DFT results

| Formula | Space group | Functional | ⟨d_NN⟩ (Tl site, 4-fold coordination) [Å] |
|---|---|---|---|
| Tl4Sb3PS4 | Cm | DFT (PBEsol) | 2.991 |